Calculated properties

At the r²SCAN level, Pt$_{3}$RhNb$_{4}$ [P4/mmm] shows an elastic constant (C11) of 445 GPa, an elastic constant (C12) of 111 GPa, an elastic constant (C13) of 166 GPa, an elastic constant (C33) of 435 GPa, an elastic constant (C44) of 142 GPa and an elastic constant (C66) of 43.1 GPa.